formula, case, method, remark, result
RuO(CH2CHCHCH2)(ads) → Ru(CH2CHCHCH2)(ads) + O(ads) on the Ru(0001) surface, -, harmonic transition-state theory on RPBE//rev-vdW-DF2, -, "log10(k_f/s⁻¹) at 200 °C 10.2; log10(k_f/s⁻¹) at 300 °C 10.7; log10(k_f/s⁻¹) at 400 °C 11.0; log10 of the reverse rate coefficient in s⁻¹ per surface site at 300 °C, for unit coverages of the reacting species 7.9"
decomposition of surface-bound (CH3)2NNH2 to surface-bound CH3N(CH2)NH2 and H on Ir(111) with 11.6 coadsorbed F atoms per nm², 1.03 nm² cell, harmonic transition-state theory on RPBE//rev-vdW-DF2, "may be too fast, as any rise to the separated fragments isn't counted", log10(k_f/s⁻¹) at 200 °C 8.6; log10(k_f/s⁻¹) at 300 °C 9.3; log10(k_f/s⁻¹) at 400 °C 9.8
the reaction AlH2(Cp)* → AlH2* + (Cp)* on Al/Ir-terminated IrAl(110), -, harmonic transition-state theory on optB88-vdW//rev-vdW-DF2, "the same calculation in rev-vdW-DF2 missed its lab check on barriers; a bond is so stretched that an adsorbate may be little more than its pieces; the barrier may be far too high, as the path may not begin at the reactant's lowest pose", "log10(k_f/s⁻¹) at 200 °C -3.1; log10(k_f/s⁻¹) at 300 °C -0.4; log10(k_f/s⁻¹) at 400 °C 1.6; log10 of the reverse rate coefficient in s⁻¹ per surface site at 300 °C, for unit coverages of the reacting species -0.2"
Si3H8(a) + Br(a) → SiH3SiH2SiH2(a) + HBr(a) step on the Si termination of TiSi(210) (axis lengths b < c < a), -, harmonic transition-state theory on optB88-vdW//rev-vdW-DF2, "the same calculation in rev-vdW-DF2 missed its lab check on barriers; an adsorbate has partly split; a lower path, on which other bonds change too, may exist", "log10 of the forward rate constant in s⁻¹ at 200 °C, per site at unit coverages -4.1; log10 of the forward rate constant in s⁻¹ at 300 °C, per site at unit coverages -1.0; log10 of the forward rate constant in s⁻¹ at 400 °C, per site at unit coverages 1.2; log10 of the reverse rate coefficient in s⁻¹ per surface site at 300 °C, for unit coverages of the reacting species 8.1"
decomposition of the SiBr adsorbate to Br and Si adatoms on molybdenum (110), -, harmonic transition-state theory on r2SCAN+rVV10//rev-vdW-DF2, the same calculation in rev-vdW-DF2 missed its lab check on barriers; the saddle is mainly another motion than the bond's breaking, "log10(k_f/s⁻¹) at 200 °C 9.3; log10(k_f/s⁻¹) at 300 °C 9.8; log10(k_f/s⁻¹) at 400 °C 10.2; log10 of the reverse rate coefficient in s⁻¹ per surface site at 300 °C, for unit coverages of the reacting species 0.6"
reaction Ru(acac)3* → Ru(CH3C(O)CC(CH3)O)(acac)2* + H* on Al-terminated RuAl(100), acac: acetylacetonate, harmonic transition-state theory on optB88-vdW//rev-vdW-DF2, the same calculation in rev-vdW-DF2 missed its lab check on barriers; a much lower path may exist, log10(k_f/s⁻¹) at 200 °C -8.3; log10(k_f/s⁻¹) at 300 °C -4.9; log10(k_f/s⁻¹) at 400 °C -2.5; base-10 logarithm of the reactive sticking coefficient at 300 °C 0.0
formation of CH2* and C* from CH2C* on the Si/Ti termination of C54-TiSi2(131) (cell axes ordered a < b < c), -, harmonic transition-state theory on optB88-vdW//rev-vdW-DF2, the same calculation in rev-vdW-DF2 missed its lab check on barriers, log10(k_f/s⁻¹) at 200 °C -3.6; log10(k_f/s⁻¹) at 300 °C -0.6; log10(k_f/s⁻¹) at 400 °C 1.4
the reaction Sc(CH3NC(CH3)NCH2)(Me-amd)* → Sc(Me-amd)* + CH3NC(CH3)NCH2* on Al/Sc-terminated Al3Sc(111), "Me-amd: N,N'-dimethylacetamidinate", harmonic transition-state theory on r2SCAN+rVV10//rev-vdW-DF2, the same calculation in rev-vdW-DF2 missed its lab check on barriers, "log10(k_f/s⁻¹) at 200 °C 1.2; log10(k_f/s⁻¹) at 300 °C 2.9; log10(k_f/s⁻¹) at 400 °C 4.1; log10 of the reverse rate coefficient in s⁻¹ per surface site at 300 °C, for unit coverages of the reacting species 6.4"